a free-standing (101) film of 6 cation layers cut from tetragonal (P42/nmc) HfO2, indexed on a 3.6 × 3.6 × 5.2 Å cell, bare, doped with 1 Mg for Hf and 1 O vacancy per 45 Å² cell, dopants in the outermost cation layer; one-shot HSE06 on r2SCAN+rVV10 orbitals and geometries (remark: not checked against measurements; includes the doped film's leaving its phase); solution energy (taking up rock-salt MgO and giving off monoclinic HfO2) -1.286 eV per Mg